PBE+D3 run on Bi2S3, sheet, +1.5% uniaxial strain along a shortest lattice vector finished: ionization potential (IP) = 6.48 eV
HSE06@PBE run on BrMoTe4, free-standing 2D crystal, uniaxial strain of +2% in the sheet plane, transverse to the shortest primitive vector, no Poisson relaxation finished: ionization potential (IP) = 5.25 eV
r2SCAN+rVV10 run on Li3ScGa2S6, sheet, on the lattice of Li3AlGa2S6 finished: ionization potential (IP) = 7.39 eV
MS2 run on MoSSe, free-standing 2D crystal, uniaxially strained in-plane by +1.6%, normal to a shortest lattice vector (remark: doubtful) finished: ionization potential (IP) = 6.19 eV
BLYP run on ZrSSe, sheet (remark: doubtful) finished: ionization potential (IP) = 5.58 eV
GGA-PBEsol run on ordered W0.5Mo0.5Se2, free-standing 2D crystal, uniaxially strained in-plane by +1.2%, normal to a shortest lattice vector finished: ionization potential (IP) = 5.28 eV
DFT-LDA run on PbO (lead(II) oxide), free-standing 2D crystal, uniaxially strained in-plane by +3%, normal to a shortest lattice vector finished: ionization potential (IP) = 5.09 eV
WC run on BiGa2SbTe6, free-standing 2D crystal (remark: doubtful) finished: ionization potential (IP) = 5.01 eV
GGA-PBEsol run on Y2Se2Te, sheet finished: ionization potential (IP) = 5.83 eV
HSE06@PBE run on BP (boron phosphide), free-standing 2D crystal finished: ionization potential (IP) = 5.36 eV
HSE06@PBE run on Sb2Se2Te, sheet, +4.5% biaxial strain in its plane (remark: doubtful) finished: ionization potential (IP) = 5.54 eV
r2SCAN+D4 run on BiInSb4Se6Te3, free-standing 2D crystal, biaxial in-plane strain ε = +4.8% (remark: doubtful) finished: ionization potential (IP) = 5.75 eV
GGA-PBEsol run on ordered W0.5Mo0.5S2, free-standing 2D crystal, lattice parameters set to WMoSe4 values finished: ionization potential (IP) = 5.62 eV
HSE06@PBE run on ordered AlSe0.5S0.5, free-standing 2D crystal (remark: doubtful) finished: ionization potential (IP) = 6.48 eV
GGA-PBEsol run on Sn2Ge2Se5S3, sheet (remark: doubtful) finished: ionization potential (IP) = 6.00 eV
GGA-PBEsol run on S3Se4TeZr4, free-standing 2D crystal (remark: doubtful) finished: ionization potential (IP) = 5.53 eV